Calculated properties

NMe3 adsorbed on TiN(111), with a full layer of O in the places of the next N, and H on one O in three, coverage 1.08 per nm², intact / r²SCAN+rVV10 (remark: an idealized termination) / shortest bond from adsorbate N to surface H 1.16 Å / smallest H-acceptor separation among adsorbate-donated N-H···O hydrogen bonds 1.31 Å / largest C-N bond length change upon adsorption 0.024 Å / largest C-H bond length change upon adsorption -0.013 Å